Computed values

At the r2SCAN0 level, orthorhombic LiMgFeO<sub>3</sub> [Imm2] shows a largest local spin magnetic moment μ<sub>spin</sub> of 4.241 Bohr magnetons.

At the r²SCAN level, tetragonal SrWO<sub>4</sub> [I4<sub>1</sub>/amd] shows a mean atomic volume of 17.0 Å^3/atom.

According to r²SCAN, tetragonal Cs<sub>2</sub>TlCl<sub>5</sub> [I4mm] (uniaxially strained by -0.75% along [110]) has a harmonic average of the effective mass of holes over crystal directions of 2.305 m₀, a ΔE vs. the undeformed cell of 0.130 meV/atom and a uniaxial stress (tension positive) of -0.086 GPa.

At the SCAN level, orthorhombic MgYAu<sub>2</sub> [Amm2] shows a density of states within about 0.2 eV of the Fermi energy of 0.498 states/eV per atom and an average electron speed at the Fermi level of 5.093 10⁵ m/s.